Within DFT (r2SCAN), Sr3Rh2Sn7 in Cmmm is found to have a states at the Fermi level per eV per atom of its element (Sr 4d) of 0.37, a states at the Fermi level per eV per atom of its element (Rh 4d) of 0.60, a states at the Fermi level per eV per atom of its element (Sn 5s) of 0.075 and a states at the Fermi level per eV per atom of its element (Sn 5p) of 0.44. Sn5Sb4Te in Immm was studied in r²SCAN+rVV10, where its states at the Fermi level per eV per atom of its element (Sn 5s) equals 0.13, its states at the Fermi level per eV per atom of its element (Sn 5p) equals 0.24, its states at the Fermi level per eV per atom of its element (Sb 5s) equals 0.029, its states at the Fermi level per eV per atom of its element (Sb 5p) equals 0.38, its states at the Fermi level per eV per atom of its element (Te 5s) equals 0.018 and its states at the Fermi level per eV per atom of its element (Te 5p) equals 0.29. Pt6CuGa2 in P42/mnm was studied in DFT (r2SCAN), where its states at the Fermi level per eV per atom of its element (Pt 5d) equals 0.68, its states at the Fermi level per eV per atom of its element (Cu 3d) equals 0.26, its states at the Fermi level per eV per atom of its element (Ga 4s) equals 0.067 and its states at the Fermi level per eV per atom of its element (Ga 4p) equals 0.24. ScGe3 in Pm-3m was studied in DFT (r2SCAN), where its states at the Fermi level per eV per atom of its element (Sc 3d) equals 0.63, its states at the Fermi level per eV per atom of its element (Ge 4s) equals 0.10 and its states at the Fermi level per eV per atom of its element (Ge 4p) equals 0.38. Within DFT (r2SCAN), Mn2CuGeS4 in I-42m is found to have a states at the Fermi level per eV per atom of its element (Cu 3d) of 0.023, a states at the Fermi level per eV per atom of its element (Mn 3d) of 0.029, a states at the Fermi level per eV per atom of its element (Ge 4s) of 0.077, a states at the Fermi level per eV per atom of its element (Ge 4p) of 0.003 and a states at the Fermi level per eV per atom of its element (S 3p) of 0.038. Within r²SCAN+rVV10, AgCa2Sb2 in C2/m is found to have a states at the Fermi level per eV per atom of its element (Ca 3d) of 0.057, a states at the Fermi level per eV per atom of its element (Ag 4d) of 0.015, a states at the Fermi level per eV per atom of its element (Sb 5s) of 0.007 and a states at the Fermi level per eV per atom of its element (Sb 5p) of 0.12. Within DFT (r2SCAN), RhNb3S6 in P-1 is found to have a states at the Fermi level per eV per atom of its element (Rh 4d) of 0.38, a states at the Fermi level per eV per atom of its element (Nb 4d) of 0.46 and a states at the Fermi level per eV per atom of its element (S 3p) of 0.095. Within DFT (r2SCAN), FePt2Au in R-3m is found to have a states at the Fermi level per eV per atom of its element (Fe 3d) of 0.82, a states at the Fermi level per eV per atom of its element (Pt 5d) of 0.46 and a states at the Fermi level per eV per atom of its element (Au 5d) of 0.088. Within DFT (r2SCAN), SnAlLa3 in C2/m is found to have a states at the Fermi level per eV per atom of its element (La 5d) of 0.64, a states at the Fermi level per eV per atom of its element (La 4f) of 0.057, a states at the Fermi level per eV per atom of its element (Al 3p) of 0.23, a states at the Fermi level per eV per atom of its element (Sn 5s) of 0.010 and a states at the Fermi level per eV per atom of its element (Sn 5p) of 0.21. Pt2LaAs2 in P4/nmm was studied in DFT (r2SCAN), where its states at the Fermi level per eV per atom of its element (La 5d) equals 0.24, its states at the Fermi level per eV per atom of its element (La 4f) equals 0.068, its states at the Fermi level per eV per atom of its element (Pt 5d) equals 0.21, its states at the Fermi level per eV per atom of its element (As 4s) equals 0.026 and its states at the Fermi level per eV per atom of its element (As 4p) equals 0.22. ZnIrTi2 in Cmcm was studied in DFT (r2SCAN), where its states at the Fermi level per eV per atom of its element (Ti 3d) equals 1.26, its states at the Fermi level per eV per atom of its element (Ir 5d) equals 0.41 and its states at the Fermi level per eV per atom of its element (Zn 3d) equals 0.016. Ag2Mg4Ba in P42/mnm was studied in DFT (r2SCAN), where its states at the Fermi level per eV per atom of its element (Ba 5d) equals 1.11 and its states at the Fermi level per eV per atom of its element (Ag 4d) equals 0.028. Ag5MgEu in I-4m2 was studied in DFT (r2SCAN), where its states at the Fermi level per eV per atom of its element (Eu 5d) equals 0.83, its states at the Fermi level per eV per atom of its element (Eu 4f) equals 0.62 and its states at the Fermi level per eV per atom of its element (Ag 4d) equals 0.039. IrCoMnTa in Pmmm was studied in DFT (r2SCAN), where its states at the Fermi level per eV per atom of its element (Ta 5d) equals 0.71, its states at the Fermi level per eV per atom of its element (Mn 3d) equals 0.25, its states at the Fermi level per eV per atom of its element (Co 3d) equals 0.18 and its states at the Fermi level per eV per atom of its element (Ir 5d) equals 0.29. TaNb2Fe5B2 in P4/mbm was studied in DFT (r2SCAN), where its states at the Fermi level per eV per atom of its element (Ta 5d) equals 0.14, its states at the Fermi level per eV per atom of its element (Nb 4d) equals 0.28, its states at the Fermi level per eV per atom of its element (Fe 3d) equals 0.41 and its states at the Fermi level per eV per atom of its element (B 2p) equals 0.089. Within r²SCAN+U, V6Li2O15 in C2/m is found to have a states at the Fermi level per eV per atom of its element (V 3d) of 0.36 and a states at the Fermi level per eV per atom of its element (O 2p) of 0.042.